Calculated properties

Within r2SCAN+rVV10, Ba2S3 in I41md is found to have a density of 4.33 g/cc and a cohesive energy of 4.69 eV per atom. When it is measured, the density is 4.13 g/cm³ (single crystal, X-ray density, X-ray diffraction).
Within r²SCAN, KBa in P-3m1 is found to have an atomic volume of 71.7 Å^3/atom.
Within r2SCAN+rVV10, K2P2S6 in Immm is found to have a maximum zone-center phonon frequency without the nonanalytic correction of 666 cm⁻¹, a dominant Raman peak position (120–400 cm⁻¹ window) of 181 cm⁻¹, an absolute Raman efficiency of the dominant line in the 120–400 cm⁻¹ window of 587.8 10⁻⁹ per cm and steradian, a Raman efficiency summed over all non-longitudinal modes between 120 and 400 cm⁻¹ of 1494.2 10⁻⁹ per cm and steradian and an integrated intensity of the strongest Raman peak between 120 and 400 cm⁻¹ relative to the whole spectrum of 14 %.
Ca2ZnBiAs in Cmc21 was studied in HSE06 with spin-orbit coupling, where its overall single-axis fraction of the CBM spin texture (HSE06) equals 80 %, its valence-band-edge valley splitting calculated with HSE06 equals 0.000 meV and its offset of the smallest direct gap above the band gap from the HSE06 hybrid functional with spin-orbit interaction equals 0.01 eV.